Calculated properties

## monoclinic AlCl4Hg2In in Cm, monoclinic
DD-r2SCANH results
theoretical VBM–CBM gap: 1.76 eV

## trigonal CoFeSi in P3m1, trigonal
SOGGA11 results
total magnetic moment per atom: 0.90 Bohr magnetons per atom

## trigonal AlAsB2N2 in P3m1, trigonal
r2SCAN meta-GGA results
cell volume per atom: 10.1 Å3/atom

## monoclinic Al2Cl2SSe in Pm, monoclinic, +2.4% uniaxial deformation along [010]
MN12-SX results
theoretical smallest direct gap: 4.755 eV
hole effective mass (harmonic mean over directions): 2.011 m0
median photon energy hν for optical transitions: 8.887 eV

## monoclinic Fe5GeNi6 in C2/m, monoclinic
DFT (PBEsol) results
ΔHf: -0.10 eV/atom

## trigonal As2CaMn2 in P-3m1, trigonal
PET-OMat-S (machine-learned potential) results
remark: not the ground state
cell volume per atom: 19.4 Å3/atom

## Mn2Mo2Cr3Ru in Pmmm
MACE-MPA-0 (machine-learned potential) results
cell volume per atom: 13.5 Å3/atom

## rhombohedral FeLa2MgO6 in R-3, rhombohedral
DFT (PBEsol) results
cell length a: 5.468 Å
c lattice constant: 13.09 Å
density: 6.671 g/cm3
mean nearest-neighbor separation: 1.997 Å

## trigonal Fe2Ga2O5 in P-3m1, trigonal, AFM, alternating (11-20) planes
r2SCAN meta-GGA results
remark: doubtful: it includes the strain energy of another functional's geometry
relative energy vs. the run started from ferromagnetic order: 95.46 meV per Fe atom

## rhombohedral LiO6Pb2Ti in R3, rhombohedral
HSE06 hybrid DFT results
D(E) averaged from about 0.2 eV below to about 0.2 eV above EF: 0.184 states/eV per atom

## orthorhombic Au5Os2Si in Pbam, orthorhombic
optB86b-vdW results
D(E) averaged from about 0.4 eV below to about 0.4 eV above EF: 0.608 states/eV per atom

## monoclinic Cu2S3Si in Cc, monoclinic, ε_biax = +3% in the (001) plane, all other strains zero
DFT (PBEsol) results
electron effective mass m*: 0.18 m0

## triclinic Cr3NiP4 in P-1, triclinic
r2SCAN meta-GGA results
remark: not the ground state; doubtful: it includes the strain energy of another functional's geometry
energy relative to the Pm ordering: 15.70 meV atom⁻¹

## tetragonal RhV7 in I4/mmm, tetragonal
OFR2 results
theoretical VBM–CBM gap: 0.00 eV

## monoclinic FeGe2HfSc in C2/m, monoclinic
GAM results
ΔHf: -0.39 eV/atom

## TiGa3 in Pm-3m
HSE03 results
theoretical VBM–CBM gap: 0.00 eV
experiment: TiGa3 (tetragonal, I4/mmm): band gap = 0 eV (a metal, no gap)